Computed values

Formula, Theory, Result
asymmetric 46.8° grain boundary (1 -12 8)/(14 -3 2) (Σ19) in CsCl-type NiAl, r2SCAN, largest Voronoi-vertex distance to the nearest nucleus 2.04 angstrom
Σ35 (513)[11-2] symmetric tilt grain boundary in rock-salt TaC, r2SCAN, radius of the largest sphere that contains no nucleus 2.04 angstrom
Σ75 (7-51)[11-2] symmetric tilt grain boundary in diamond-cubic Ge, r2SCAN, radius of the largest sphere that contains no nucleus 2.81 angstrom
extrinsic stacking fault on (1 1 1) with displacement vector 1/6[1 1 -2] on each of two planes in fcc Ir, r2SCAN, largest Voronoi-vertex distance to the nearest nucleus 1.93 angstrom
Σ21 (4-21)[11-2] symmetric tilt grain boundary in bcc Mo, r2SCAN, radius of the largest sphere that contains no nucleus 2.22 angstrom